Simulation summary

1. BaP3 in P21/c: r²SCAN+rVV10 single-crystal elastic constant C44 40.2 GPa, single-crystal elastic constant C55 21.5 GPa, single-crystal elastic constant C66 21.8 GPa, single-crystal elastic constant C15 -1.2 GPa, single-crystal elastic constant C25 2.6 GPa, single-crystal elastic constant C35 0.7 GPa
2. Ra2CrH6 in Fm-3m: r2SCAN meta-GGA Cr–H nearest-neighbor distance 1.78 Å, Ra–H nearest-neighbor distance 2.94 Å
3. Ba5SrAu5 in C2/m: r2SCAN meta-GGA mean Bader atomic volume of barium 36.5 Å3, mean Bader atomic volume of strontium 21.6 Å3, mean Bader atomic volume of gold 45.5 Å3
4. U2H2BrCl3 in P3m1: HSE06 hybrid DFT theoretical minimum direct band gap 2.37 eV
5. TiZn in P4/mmm: r2SCAN meta-GGA absorptive part of the interband relative permittivity at 3 eV 15, absorptive part of the interband relative permittivity at 5 eV 5.3
6. GeB2S4 in Cccm: HSE06 hybrid DFT theoretical minimum direct band gap 2.78 eV, theoretical E_gap with SO coupling 2.53 eV
7. C14H10Cl3NO4 in C2: HSE06 hybrid DFT theoretical bandgap energy 4.16 eV
8. SrP2 in P21/c: r2SCAN meta-GGA single-crystal elastic constant C11 77.6 GPa, single-crystal elastic constant C12 23.6 GPa, single-crystal elastic constant C13 26.7 GPa, single-crystal elastic constant C22 65.6 GPa, single-crystal elastic constant C23 25.0 GPa, single-crystal elastic constant C33 87.6 GPa